Computed values

According to DFT (PBEsol), B2 CoAl (Pm-3m, No. 221) ((111) biaxial strain, ε = +1%) has an electronic DOS in a window of about ±0.2 eV centered on the Fermi energy of 0.504 states/eV per atom, a mean Fermi velocity ⟨vF⟩ of 3.022 10⁵ m/s, an energy relative to the unstrained structure of 3.108 meV per atom and a mean in-plane normal stress in the tension-positive convention of 4.316 GPa. According to DFT (r2SCAN), Mo2Co3Cu (P-6m2, No. 187) has a mean atomic volume of 12.7 A^3/atom. At the r2SCAN+D3(BJ) level, ScSbO4 (P21/c, No. 14) shows a mean atomic volume of 11.7 A^3/atom. At the rSCAN level, RuIn2 (P4/mmm, No. 123) shows a calculated band gap Eg of 0.00 eV. At the PET-OMAD-S (machine-learned potential) level, Cs2InCl5 (I4mm, No. 107) shows a bulk modulus B0 of 10 GPa. According to rVV10, Li2Bi2O2SSe (P4mm, No. 99) has a bulk modulus B0 of 65 GPa. At the DFT (r2SCAN) level, Nb2MoRu4Ag (P4/mmm, No. 123) shows a mean atomic volume of 15.3 A^3/atom. At the hybrid DFT (HSE06) level, CrNi5 (F-43m, No. 216) (remark: not the ground state) shows an electronic DOS in a window of about ±0.2 eV centered on the Fermi energy of 0.518 states/eV per atom, a spin polarisation near the Fermi level of -44.70 % and a largest on-site spin moment of 3.808 Bohr magnetons. According to hybrid DFT (HSE06), MgZn2SeTeS (Cm, No. 8) has a calculated minimum direct band gap of 2.084 eV, a Hill shear modulus of 23.20 GPa, a Hill-averaged Young's modulus of 60.95 GPa, a Voigt-Reuss-Hill Poisson ratio ν_VRH of 0.314, a polycrystalline longitudinal elastic wave velocity vl of 4.425 km s⁻¹ and a vt (polycrystal) of 2.305 km s⁻¹. At the DFT (PBEsol) level, Nb5Ni (Cmmm, No. 65) (15 GPa) shows a lowest zone-center optical phonon frequency (negative if imaginary) of 120.2 cm⁻¹. According to DFT (r2SCAN), CsLaO2 (R3m, No. 160) has a unit cell dimension a of 3.754 Å, a c of 20.91 Å, a mass per unit volume of 5.932 g/cm3 and a mean distance to the closest neighbouring atom of 2.622 Å. According to DFT (PBEsol), HgCd3S3Se (R3m, No. 160) has a Hill shear modulus of 16.61 GPa, a Hill-averaged Young's modulus of 45.51 GPa, a C11 of 86.51 GPa, a C12 of 47.28 GPa and a C13 of 41.58 GPa. According to r2SCAN-L, Hf2InC (R3m, No. 160) has a mean atomic volume of 17.6 A^3/atom. At the DFT (LDA) level, ZnAg3Zr4Bi4 (I4mm, No. 107) shows a calculated band gap Eg of 0.00 eV. At the HSE06+D3 level, montroydite (HgO) (Pnma, No. 62) ([100]–[001] shear strain: +3.38%) (remark: doubtful: two programs disagree under rVV10) shows a mean distance to the closest neighbouring atom of 2.027 Å, a shortest bond length from Hg to its first coordination sphere of 2.024 Å and a d_max from Hg to its first coordination shell of 2.037 Å. At the PET-OMAD-S (machine-learned potential) level, BaAgP (P-6m2) shows a Hill shear modulus of 27.74 GPa, a Hill-averaged Young's modulus of 70.72 GPa, a C11 of 108.2 GPa, a C12 of 40.00 GPa, a C13 of 27.36 GPa and a C33 of 75.76 GPa.